DFT results

formula  symmetry  theory  ΔHf [eV atom⁻¹]
Sc3AlO  Pm-3m  DFT-r2SCAN  -1.56
Ti2Co2SnTe  I-42d  r²SCAN+rVV10  -0.57